First-principles data

DFT (PBEsol) gives CuPt-ordered Ga0.5Al0.5As in R3m (-0.75% uniaxial strain along [0001]) a conduction-band effective mass of 0.06 m0.

DFT (PBE) gives Ga5AlP4As2 in P3m1 a conduction-band effective mass of 0.22 m0.